Computed values

When K3Na3ZnF8 (space group R-3m) is calculated with DFT-r2SCAN, the m_e* (DOS) is 0.59 m0, the N_C (300 K) is 1.1e+19 cm⁻³, the energy offset of the second conduction band from the first is 2.61 eV, the hole effective mass m_h* is 30 m0, the effective hole mass for density of states calculations is 32 m0 and the 300 K effective density of valence-band states N_V is 4.6e+21 cm⁻³.
We ran DFT-HSE06 on monoclinic Cs2KPa3S8 (space group Cm) and found that its computed minimum direct band gap is 0.78 eV.
We ran r2SCAN+rVV10 shifted to the HSE06 gap on monoclinic C7H11N3O5 (space group P2_1) and found that its absorption threshold for vertical transitions at α = 1 μm⁻¹ is 6.14 eV, its computed excess of the optical onset over the energy gap is 0.07 eV, its absorption threshold for vertical transitions at α = 10 μm⁻¹ is 6.17 eV, its direct optical absorption coefficient α at λ = 589 nm is 0.00 per μm and its ideal PCE at 0.5 μm absorber thickness (direct transitions only) is 0.0 %.
We ran DFT-r2SCAN on rhombohedral SrB2Se4 (space group R-3) and found that its r2SCAN band gap before spin-orbit correction is 2.72 eV.
We ran r2SCAN+U on tetragonal FePdO4 (space group I4_1md) and found that its iron site moment is 3.47 μB and its palladium site moment is 0.09 μB.
We ran DFT-r2SCAN on tetragonal ScFe3Rh4 (space group P4/mmm) and found that its magnetization is 1.38 T and its spin polarization at the Fermi level is -71 %.
When monoclinic Na2SbAsTe4 (space group P2/m) is calculated with r2SCAN+rVV10, the average electron effective mass is 0.16 m0.
We ran DFT-r2SCAN on Ni3Ir2 (space group R-3m) and found that its ⟨μ_spin(Ir)⟩ including induced moments is 0.46 μB.
We ran DFT-r2SCAN on tetragonal Mg4ZrRh5 (space group P4/mmm) and found that its 400–700 nm absorption cross section per volume of a sphere in water in the small-particle limit is 21 μm²/μm³ and its 700–1350 nm absorption cross section per volume of a sphere in water in the small-particle limit is 6.4 μm²/μm³.
When tetragonal La2MnIr3Ge4 (space group P-4m2) is calculated with DFT-r2SCAN, the computed E_g is 0.00 eV.
We ran DFT-r2SCAN on tetragonal LaMnPN (space group P4/nmm) and found that its compression modulus is 160 GPa.
We ran DFT-r2SCAN on tetragonal LuNi2Si2 (space group I4/mmm) and found that its V/N is 14.2 Å³ per atom.
When triclinic C14H12N2O8 (space group P-1) is calculated with r2SCAN+rVV10 shifted to the HSE06 gap, the refractive index at 589 nm in a direction 29° from the a axis is 1.51, the n (λ = 589 nm, E at 7° to c) is 1.85 and the n(589 nm) at 41° from the b axis is 2.05.
When Y3SiN (space group Cmcm) is calculated with DFT-r2SCAN, the fractional change in magnetic moment per fractional change in volume is -0.12 and the bulk modulus B is 94.8 GPa.
When tetragonal indium tellurate (In2TeO6) (space group P4_2/mnm) is calculated with DFT-r2SCAN, the V/N is 12.4 Å³ per atom.
When BaBi2S4 (space group Cmcm) is calculated with r2SCAN+rVV10, the closest Bi–S contact distance is 2.70 Å and the closest Ba–S contact distance is 3.06 Å.
We ran DFT-r2SCAN on monoclinic La2Ni2Al (space group C2/c) and found that its electric field gradient V_zz at La is 10.6 ×10²¹ V/m², its asymmetry parameter of the electric field gradient at La is 0.66, its absolute value of eQV_zz/h at the lanthanum nucleus is 52.7 MHz, its highest pure quadrupole resonance frequency of lanthanum is 10.8 MHz, its electric field gradient V_zz at Ni is 6.94 ×10²¹ V/m² and its asymmetry parameter of the electric field gradient at Ni is 0.11.
We ran r2SCAN+rVV10 on BaMgTe2 (space group Pnma) and found that its m_e* (DOS) is 0.43 m0, its N_C (300 K) is 7e+18 cm⁻³, its energy offset of the second conduction band from the first is 0.48 eV, its hole effective mass m_h* is 0.52 m0, its effective hole mass for density of states calculations is 1.9 m0 and its 300 K effective density of valence-band states N_V is 6.5e+19 cm⁻³.
We ran DFT-r2SCAN on trigonal Ni2PdSb6 (space group P-31m) and found that its compression modulus is 92 GPa.
We ran DFT-r2SCAN on tetragonal In6SnBi (space group P4/mmm) (remark: elastically unstable) and found that its C11 is 42.1 GPa, its C12 is 47.1 GPa, its C13 is 39.8 GPa, its C33 is 46.5 GPa, its C44 is 9.0 GPa and its C66 is 1.8 GPa.
We ran DFT-r2SCAN on rhombohedral CdPdF6 (space group R-3) and found that its G-modulus is 17.7 GPa, its E-modulus is 45.0 GPa, its transverse contraction ratio is 0.27, its D_calc is 5.12 g/cm³, its bulk modulus B is 31.1 GPa and its universal anisotropic index is 4.5. Experimentally, it has a density of 5.16 g/cm³ (LiSbF6 type, X-ray).
We ran DFT-r2SCAN on tetragonal VFeNi14 (space group P4/mmm) and found that its V/N is 10.7 Å³ per atom.
We ran DFT-r2SCAN on Hf2Ni9Te (space group P4/mmm) and found that its maximum ρλ over the transport axes is 257 ×10⁻¹⁶ Ω m².
When ScTi5Ga3 (space group P63/mcm) is calculated with DFT-r2SCAN, the magnetization M is 0.00 μB/atom.
We ran DFT-r2SCAN on orthorhombic MgRh2O4 (space group Pnma) and found that its closest Rh–O contact distance is 1.97 Å and its closest Mg–O contact distance is 2.11 Å.
When the Mössbauer hyperfine parameters of 121Sb in monoclinic La6SbAs2P3 (space group C2/m) is calculated with r2SCAN+rVV10, the Sb IS vs. InSb is 0.91 mm/s, the eQV_zz(Sb) is -0.48 mm/s, the electric field gradient V_zz at Sb is 1.08 ×10²¹ V/m² and the asymmetry parameter of the electric field gradient at Sb is 0.45.
When CeFe4Sb12 skutterudite is calculated with DFT-r2SCAN, the formation energy from the elements is -0.12 eV per atom.
When tetragonal MgPd2Zn2 (space group P4/mbm) is calculated with DFT-r2SCAN, the Pd 4d projected DOS at the Fermi level (states/eV per Pd atom) is 0.13 and the Zn 3d projected DOS at the Fermi level (states/eV per Zn atom) is 0.007.
When orthorhombic Ag2SbTe2Se (space group Cmc2_1) is calculated with r2SCAN+rVV10, the formation energy from the elements is -0.03 eV per atom.
We ran DFT-r2SCAN on tetragonal SrAg8In4 (space group I4/mmm) and found that its 4d-projected electron count per Ag site in the occupied bands is 9.8, its DOS-weighted average of E − E_F over occupied Ag 4d states is -5.00 eV, its 5s-projected electron count per In site in the occupied bands is 1.2, its DOS-weighted average of E − E_F over occupied In 5s states is -6.25 eV, its 5p-projected electron count per In site in the occupied bands is 2.7 and its DOS-weighted average of E − E_F over occupied In 5p states is -3.11 eV.
When tetragonal calcium monofluoride (CaF) (space group P4/nmm) is calculated with r2SCAN+rVV10, the compression modulus is 42 GPa.
We ran DFT-r2SCAN on Sr2Pd6BP (space group R-3m) and found that its Sr 4d projected DOS at the Fermi level (states/eV per Sr atom) is 0.26, its Pd 4d projected DOS at the Fermi level (states/eV per Pd atom) is 0.34, its B 2p projected DOS at the Fermi level (states/eV per B atom) is 0.47 and its P 3p projected DOS at the Fermi level (states/eV per P atom) is 0.73.